DFT results

DD-RSH-CAM run on C (space group Fd-3m), interstitial F (remark: a lower state may be missing; not converged with the cell's size; this method missed its lab check on levels) finished: photoluminescence linewidth at room temperature for recombination of a valence-band hole with the defect in charge state -1 = 0.45 eV